PuH$_3$ (plutonium trihydride) [P6$_3$/mmc], hafnium substituting for plutonium, 1 in 6
functional: DFT-LDA
DOS within ~0.4 eV of E$_F$: 1.159 states/eV per atom
spin polarization near the Fermi level: 93.17 %
total magnetic moment per cell: 25.07 Bohr magnetons
highest spin magnetic moment among all atomic sites: 3.997 Bohr magnetons

V$_4$Pd$_5$(001) surface [I4/mmm], 5.5 Å film
functional: HSE06 hybrid DFT
work function φ: 4.32 eV